Formula	System	Theory	Remark	Result
amorphous multicomponent oxide with In, Ga and Zn cations in a mole ratio of 1:4:1	O atom (bonded to 1 In, 1 Ga and 1 Zn; 3.66 Å from the defect) at an O vacancy holding one H (charge +1; as H on metal; the missing O was bonded to 1 In, 1 Ga and 1 Zn; nearest metals Ga at 1.9 Å, In at 2.1 Å, Zn at 2.2 Å, Ga at 3.5 Å and Zn at 3.6 Å)	HSE06 on r²SCAN geometries	such values missed their lab check; a learned potential made the glass	NQCC C_Q for ¹⁷O 4.79 MHz
amorphous In-Ga-Zn oxide (In:Ga:Zn = 4:1:1)	O atom (bonded to 2 In and 2 Zn; 3.33 Å from the defect) at interstitial H (charge +1; as a hydroxyl; nearest metals In at 2.5 Å, Zn at 2.5 Å, In at 2.6 Å, In at 2.8 Å and In at 3.0 Å)	HSE06 on r²SCAN geometries	such values missed their lab check; a learned potential made the glass	NQCC C_Q for ¹⁷O 2.98 MHz
amorphous In-Zn-O with In:Zn = 5:1	O atom (bonded to 4 In; to 3 In without the defect; 3.90 Å from the defect) at an O vacancy (charge +2; the missing O was bonded to 3 In and 1 Zn; nearest metals Zn at 1.3 Å, In at 2.3 Å, In at 2.4 Å, In at 2.9 Å and Zn at 3.2 Å)	LAK on r²SCAN geometries	such values missed their lab check; a learned potential made the glass; includes a lasting rearrangement of the glass; the sign means little, as η is near 1	NQCC C_Q for ¹⁷O 2.19 MHz
amorphous Ga-Zn oxide (Ga:Zn = 5:1)	O atom (bonded to 3 Ga at 1.84 to 1.99 Å) (the lower in coupling of 2 such), defect-free, quenched sample 5	r²SCAN with semicore states	such values missed their lab check; a learned potential made the glass	NQCC C_Q for ¹⁷O 3.82 MHz
amorphous In-Ga oxide (In:Ga = 1:1)	O atom (bonded to 3 In and 1 Ga; 2.61 Å from the defect) at an O vacancy (charge +2; the missing O was bonded to 3 In and 1 Ga; nearest metals In at 2.1 Å, Ga at 2.2 Å, In at 2.3 Å, In at 2.6 Å and Ga at 3.4 Å)	LAK on r²SCAN geometries	such values missed their lab check; a learned potential made the glass	NQCC C_Q for ¹⁷O 2.20 MHz
amorphous InGaZnO4	O atom (bonded to 3 In; 2.93 Å from the defect) at an O vacancy with one H 4.0 Å away (charge -1; as H on metal; the missing O was bonded to 1 In, 1 Ga and 1 Zn; the metals nearest to the vacant site are Ga at 1.4 Å, In at 1.7 Å, Zn at 2.2 Å, Zn at 3.3 Å and In at 3.5 Å)	r²SCAN	such values missed their lab check; a learned potential made the glass; metals trap two of the electrons, and in HSE06 such forms are almost never as stable as charge +1	NQCC C_Q for ¹⁷O 6.58 MHz; electric-field-gradient (EFG) asymmetry η 0.54
amorphous Ga-Zn-O with Ga:Zn = 2:1	O atom (bonded to 2 Ga and 1 Zn; 3.45 Å from the defect) at interstitial H (charge +1; as a hydroxyl; nearest metals Ga at 2.3 Å, Zn at 2.5 Å, Zn at 2.5 Å, Ga at 2.9 Å and Ga at 3.1 Å)	HSE06 on r²SCAN geometries	such values missed their lab check; a learned potential made the glass	NQCC C_Q for ¹⁷O 5.52 MHz
amorphous multicomponent oxide with In, Ga and Zn cations in a mole ratio of 2:3:1	O atom (bonded to 1 In and 2 Ga; 3.67 Å from the defect) at an O vacancy holding one H (charge -1; as H on metal; the missing O was bonded to 1 In and 2 Ga; nearest metals In at 1.8 Å, Ga at 1.8 Å, Ga at 2.4 Å, Zn at 2.8 Å and In at 2.9 Å)	r²SCAN	such values missed their lab check; a learned potential made the glass; metals trap two of the electrons, and in HSE06 such forms are almost never as stable as charge +1	NQCC C_Q for ¹⁷O 4.32 MHz; electric-field-gradient (EFG) asymmetry η 0.49
amorphous In-Ga-O with In:Ga = 1:2	O atom (bonded to 2 In and 2 Ga; 2.55 Å from the defect) at an O vacancy (charge +2; the missing O was bonded to 1 In and 2 Ga; nearest metals Ga at 2.1 Å, Ga at 2.4 Å, Ga at 2.8 Å, In at 3.2 Å and Ga at 3.4 Å)	LAK on r²SCAN geometries	such values missed their lab check; a learned potential made the glass; includes a lasting rearrangement of the glass	NQCC C_Q for ¹⁷O -3.42 MHz
amorphous In-Zn-O with In:Zn = 2:1	O atom (bonded to 1 In and 3 Zn; 2.69 Å from the defect) at an O vacancy with one H 3.7 Å away (charge -1; as H on metal; the missing O was bonded to 1 In and 2 Zn; the metals nearest to the vacant site are Zn at 1.7 Å, In at 1.8 Å, Zn at 1.8 Å, Zn at 3.0 Å and In at 3.4 Å)	LAK on r²SCAN geometries	such values missed their lab check; a learned potential made the glass; it may ionize in a larger cell; metals trap two of the electrons, and in HSE06 such forms are almost never as stable as charge +1	NQCC C_Q for ¹⁷O 2.32 MHz
amorphous In-Ga-O with In:Ga = 1:5	O atom (bonded to 3 Ga at 1.85 to 1.95 Å), pristine, quenched model 3	r²SCAN with semicore states	such values missed their lab check; a learned potential made the glass	NQCC C_Q for ¹⁷O 7.30 MHz
amorphous Ga-Zn oxide (Ga:Zn = 1:1)	O atom (bonded to 1 Ga and 2 Zn; 2.86 Å from the defect) at interstitial H (charge -1; as H on metal; nearest metals Ga at 1.6 Å, Zn at 1.7 Å, Zn at 2.7 Å, Ga at 2.7 Å and Ga at 3.2 Å)	r²SCAN	such values missed their lab check; a learned potential made the glass; usually not the lowest form at this charge; includes a lasting rearrangement of the glass	NQCC C_Q for ¹⁷O 4.80 MHz; electric-field-gradient (EFG) asymmetry η 0.55
amorphous In-Ga-Zn oxide (In:Ga:Zn = 2:1:3)	O atom (bonded to 2 In and 2 Zn; 2.65 Å from the defect) at an O vacancy (charge +2; the missing O was bonded to 2 Ga and 2 Zn; nearest metals Ga at 2.1 Å, Zn at 2.2 Å, Zn at 2.4 Å, Ga at 2.4 Å and Zn at 3.2 Å)	r²SCAN	such values missed their lab check; a learned potential made the glass	NQCC C_Q for ¹⁷O 1.25 MHz; electric-field-gradient (EFG) asymmetry η 0.40
amorphous Ga-Zn-O with Ga:Zn = 1:2	O atom (bonded to 1 Ga and 3 Zn at 1.85 to 2.13 Å), pristine, quenched model 4	r²SCAN with semicore states	such values missed their lab check; a learned potential made the glass	NQCC C_Q for ¹⁷O -2.29 MHz
amorphous multicomponent oxide with In, Ga and Zn cations in a mole ratio of 3:1:1	O atom (bonded to 1 In and 2 Zn at 1.84 to 2.09 Å), pristine, quenched model 5	LAK on r²SCAN geometries	such values missed their lab check; a learned potential made the glass	NQCC C_Q for ¹⁷O 3.79 MHz
amorphous In-Zn-O with In:Zn = 1:2	O atom (bonded to 3 In and 2 Zn at 1.95 to 2.48 Å), pristine, quenched model 7	r²SCAN with semicore states	such values missed their lab check; a learned potential made the glass	NQCC C_Q for ¹⁷O 2.16 MHz